Calculated properties

## Hf0.5Zr0.5O2 in space group Pca2₁ (No. 29), (001) film, -3% biaxial strain, Hf16Zr16O64 SQS cell, homogeneous polarization switching via the tetragonal phase
r2SCAN+rVV10 results
mean anion shift relative to the cation sublattice: 0.622 angstrom
effective anion charge averaged over the switching path: -2.06 e